Calculated properties

Crystal  System  Theory  Remark  Result
gaseous GaCl(NMe2)  name: chloro(dimethylamido)gallium  G0W0@ωB97X-D3(BJ)//ωB97X-D3(BJ)  not checked against measurements  IE of occupied level 19, numbered from the top with degenerate levels merged 26.6 eV; IE of occupied level 20, numbered from the top with degenerate levels merged 27.9 eV
gaseous Hf(OMe)4(NMe3)  name: tetramethoxo(trimethylamine)hafnium  G0W0@ωB97X-D3(BJ)//ωB97X-D3(BJ)  not checked against measurements  IE of occupied level 19, numbered from the top with degenerate levels merged 23.2 eV; IE of occupied level 20, numbered from the top with degenerate levels merged 29.0 eV; IE of occupied level 21, numbered from the top with degenerate levels merged 29.4 eV
gaseous WCl4(OiPr)2  name: tetrachlorodiisopropoxotungsten  G0W0@ωB97X-D3(BJ)//ωB97X-D3(BJ)  not checked against measurements  IE of occupied level 19, numbered from the top with degenerate levels merged 14.4 eV; IE of occupied level 20, numbered from the top with degenerate levels merged 14.7 eV; IE of occupied level 21, numbered from the top with degenerate levels merged 15.3 eV; IE of occupied level 22, numbered from the top with degenerate levels merged 15.8 eV; IE of occupied level 23, numbered from the top with degenerate levels merged 15.9 eV; IE of occupied level 24, numbered from the top with degenerate levels merged 16.0 eV
gaseous Co(acac)3  name: tris(acetylacetonato)cobalt  G0W0@ωB97X-D3(BJ)//ωB97X-D3(BJ)  not checked against measurements  IE of occupied level 19, numbered from the top with degenerate levels merged 15.0 eV; IE of occupied level 20, numbered from the top with degenerate levels merged 15.9 eV; IE of occupied level 21, numbered from the top with degenerate levels merged 16.2 eV; IE of occupied level 22, numbered from the top with degenerate levels merged 16.4 eV; IE of occupied level 23, numbered from the top with degenerate levels merged 17.0 eV; IE of occupied level 24, numbered from the top with degenerate levels merged 18.2 eV
gaseous TiCl2(OtBu)  name: (tert-butoxo)dichlorotitanium  G0W0@ωB97X-D3(BJ)//ωB97X-D3(BJ)  not checked against measurements  IE of occupied level 19, numbered from the top with degenerate levels merged 25.3 eV; IE of occupied level 20, numbered from the top with degenerate levels merged 30.8 eV
gaseous Rh(allyl)2  name: bis(allyl)rhodium  G0W0@ωB97X-D3(BJ)//ωB97X-D3(BJ)  not checked against measurements  IE of occupied level 19, numbered from the top with degenerate levels merged 25.0 eV
gaseous Ni(acac)  name: (acetylacetonato)nickel  G0W0@ωB97X-D3(BJ)//ωB97X-D3(BJ)  not checked against measurements  IE of occupied level 19, numbered from the top with degenerate levels merged 14.5 eV; IE of occupied level 20, numbered from the top with degenerate levels merged 15.0 eV; IE of occupied level 21, numbered from the top with degenerate levels merged 16.0 eV; IE of occupied level 22, numbered from the top with degenerate levels merged 16.3 eV; IE of occupied level 23, numbered from the top with degenerate levels merged 16.4 eV; IE of occupied level 24, numbered from the top with degenerate levels merged 17.5 eV
gaseous NEt2  name: diethylaminyl radical  G0W0@ωB97X-D3(BJ)//ωB97X-D3(BJ)  not checked against measurements  IE of occupied level 19, numbered from the top with degenerate levels merged 28.3 eV
gaseous Co(CO)(NO)(PH3)  name: carbonyl(nitrosyl)(phosphine)cobalt  G0W0@ωB97X-D3(BJ)//ωB97X-D3(BJ)  not checked against measurements; spin-contaminated  IE of occupied level 19, numbered from the top with degenerate levels merged 15.7 eV; IE of occupied level 20, numbered from the top with degenerate levels merged 15.8 eV; IE of occupied level 21, numbered from the top with degenerate levels merged 16.5 eV; IE of occupied level 22, numbered from the top with degenerate levels merged 18.9 eV; IE of occupied level 23, numbered from the top with degenerate levels merged 19.9 eV; IE of occupied level 24, numbered from the top with degenerate levels merged 21.7 eV
gaseous ReI3  name: rhenium triiodide  G0W0@ωB97X-D3(BJ)//ωB97X-D3(BJ)  not checked against measurements  IE of occupied level 19, numbered from the top with degenerate levels merged 12.5 eV; IE of occupied level 20, numbered from the top with degenerate levels merged 13.1 eV; IE of occupied level 21, numbered from the top with degenerate levels merged 21.0 eV; IE of occupied level 22, numbered from the top with degenerate levels merged 21.5 eV
gaseous Ti(OMe)3(OSiMe3)  name: trimethoxo(trimethylsiloxo)titanium  G0W0@ωB97X-D3(BJ)//ωB97X-D3(BJ)  not checked against measurements  IE of occupied level 19, numbered from the top with degenerate levels merged 28.6 eV; IE of occupied level 20, numbered from the top with degenerate levels merged 30.1 eV
gaseous RuF2(OH)  name: difluoro(hydroxo)ruthenium  G0W0@ωB97X-D3(BJ)//ωB97X-D3(BJ)  not checked against measurements  IE of occupied level 19, numbered from the top with degenerate levels merged 35.4 eV; IE of occupied level 20, numbered from the top with degenerate levels merged 36.0 eV
gaseous MoO2(Me-amd)2  name: bis(N,N'-dimethylacetamidinato)dioxomolybdenum  G0W0@ωB97X-D3(BJ)//ωB97X-D3(BJ)  not checked against measurements  IE of occupied level 19, numbered from the top with degenerate levels merged 15.7 eV; IE of occupied level 20, numbered from the top with degenerate levels merged 16.4 eV; IE of occupied level 21, numbered from the top with degenerate levels merged 16.5 eV; IE of occupied level 22, numbered from the top with degenerate levels merged 17.5 eV; IE of occupied level 23, numbered from the top with degenerate levels merged 21.2 eV; IE of occupied level 24, numbered from the top with degenerate levels merged 23.1 eV
gaseous Mo(NtBu)Cl2  name: (tert-butylimido)dichloromolybdenum  G0W0@ωB97X-D3(BJ)//ωB97X-D3(BJ)  not checked against measurements  IE of occupied level 19, numbered from the top with degenerate levels merged 23.0 eV; IE of occupied level 20, numbered from the top with degenerate levels merged 23.7 eV; IE of occupied level 21, numbered from the top with degenerate levels merged 24.0 eV; IE of occupied level 22, numbered from the top with degenerate levels merged 27.6 eV
gaseous SiF2(NEtMe)  name: (ethylmethylamido)difluorosilicon  G0W0@ωB97X-D3(BJ)//ωB97X-D3(BJ)  not checked against measurements  IE of occupied level 19, numbered from the top with degenerate levels merged 20.4 eV; IE of occupied level 20, numbered from the top with degenerate levels merged 22.5 eV; IE of occupied level 21, numbered from the top with degenerate levels merged 24.4 eV; IE of occupied level 22, numbered from the top with degenerate levels merged 28.4 eV; IE of occupied level 23, numbered from the top with degenerate levels merged 37.1 eV
gaseous Zn(Me-amd)  name: (N,N'-dimethylacetamidinato)zinc  G0W0@ωB97X-D3(BJ)//ωB97X-D3(BJ)  not checked against measurements  IE of occupied level 19, numbered from the top with degenerate levels merged 16.6 eV; IE of occupied level 20, numbered from the top with degenerate levels merged 17.2 eV; IE of occupied level 21, numbered from the top with degenerate levels merged 21.1 eV; IE of occupied level 22, numbered from the top with degenerate levels merged 22.9 eV; IE of occupied level 23, numbered from the top with degenerate levels merged 23.7 eV; IE of occupied level 24, numbered from the top with degenerate levels merged 26.4 eV
gaseous Pt(MeCp)Me2(NH2)  name: amidodimethyl(methylcyclopentadienyl)platinum  G0W0@ωB97X-D3(BJ)//ωB97X-D3(BJ)  not checked against measurements  IE of occupied level 19, numbered from the top with degenerate levels merged 18.4 eV; IE of occupied level 20, numbered from the top with degenerate levels merged 21.4 eV; IE of occupied level 21, numbered from the top with degenerate levels merged 21.7 eV; IE of occupied level 22, numbered from the top with degenerate levels merged 22.7 eV; IE of occupied level 23, numbered from the top with degenerate levels merged 24.0 eV; IE of occupied level 24, numbered from the top with degenerate levels merged 25.0 eV
gaseous Ru(MeCp)2  name: bis(methylcyclopentadienyl)ruthenium  G0W0@ωB97X-D3(BJ)//ωB97X-D3(BJ)  not checked against measurements  IE of occupied level 19, numbered from the top with degenerate levels merged 22.3 eV; IE of occupied level 20, numbered from the top with degenerate levels merged 23.7 eV; IE of occupied level 21, numbered from the top with degenerate levels merged 26.7 eV
gaseous W(CO)5(NMe3)  name: pentacarbonyl(trimethylamine)tungsten  G0W0@ωB97X-D3(BJ)//ωB97X-D3(BJ)  not checked against measurements  IE of occupied level 19, numbered from the top with degenerate levels merged 18.3 eV; IE of occupied level 20, numbered from the top with degenerate levels merged 18.9 eV; IE of occupied level 21, numbered from the top with degenerate levels merged 20.9 eV; IE of occupied level 22, numbered from the top with degenerate levels merged 23.9 eV; IE of occupied level 23, numbered from the top with degenerate levels merged 29.8 eV; IE of occupied level 24, numbered from the top with degenerate levels merged 33.1 eV
gaseous ZrF(NMe2)2  name: bis(dimethylamido)fluorozirconium  G0W0@ωB97X-D3(BJ)//ωB97X-D3(BJ)  not checked against measurements  IE of occupied level 19, numbered from the top with degenerate levels merged 33.4 eV; IE of occupied level 20, numbered from the top with degenerate levels merged 35.3 eV; IE of occupied level 21, numbered from the top with degenerate levels merged 36.2 eV; IE of occupied level 22, numbered from the top with degenerate levels merged 37.3 eV
gaseous Mg(thd)  name: (2,2,6,6-tetramethyl-3,5-heptanedionato)magnesium  G0W0@ωB97X-D3(BJ)//ωB97X-D3(BJ)  not checked against measurements  IE of occupied level 19, numbered from the top with degenerate levels merged 17.2 eV; IE of occupied level 20, numbered from the top with degenerate levels merged 17.6 eV; IE of occupied level 21, numbered from the top with degenerate levels merged 19.5 eV; IE of occupied level 22, numbered from the top with degenerate levels merged 20.9 eV; IE of occupied level 23, numbered from the top with degenerate levels merged 22.4 eV; IE of occupied level 24, numbered from the top with degenerate levels merged 23.7 eV
gaseous SiCl2(NiPr2)  name: dichloro(diisopropylamido)silicon  G0W0@ωB97X-D3(BJ)//ωB97X-D3(BJ)  not checked against measurements  IE of occupied level 19, numbered from the top with degenerate levels merged 15.8 eV; IE of occupied level 20, numbered from the top with degenerate levels merged 16.5 eV; IE of occupied level 21, numbered from the top with degenerate levels merged 17.2 eV; IE of occupied level 22, numbered from the top with degenerate levels merged 19.0 eV; IE of occupied level 23, numbered from the top with degenerate levels merged 20.3 eV; IE of occupied level 24, numbered from the top with degenerate levels merged 22.6 eV
gaseous B(NH2)(NHtBu)2  name: aminobis(tert-butylamino)borane  G0W0@ωB97X-D3(BJ)//ωB97X-D3(BJ)  not checked against measurements  IE of occupied level 19, numbered from the top with degenerate levels merged 22.2 eV; IE of occupied level 20, numbered from the top with degenerate levels merged 24.1 eV; IE of occupied level 21, numbered from the top with degenerate levels merged 26.3 eV; IE of occupied level 22, numbered from the top with degenerate levels merged 27.1 eV; IE of occupied level 23, numbered from the top with degenerate levels merged 27.7 eV
gaseous Co(CO)2(NO)(SMe2)  name: dicarbonyl(dimethyl sulfide)(nitrosyl)cobalt  G0W0@ωB97X-D3(BJ)//ωB97X-D3(BJ)  not checked against measurements; spin-contaminated  IE of occupied level 19, numbered from the top with degenerate levels merged 15.2 eV; IE of occupied level 20, numbered from the top with degenerate levels merged 15.4 eV; IE of occupied level 21, numbered from the top with degenerate levels merged 15.4 eV; IE of occupied level 22, numbered from the top with degenerate levels merged 15.4 eV; IE of occupied level 23, numbered from the top with degenerate levels merged 15.7 eV; IE of occupied level 24, numbered from the top with degenerate levels merged 15.9 eV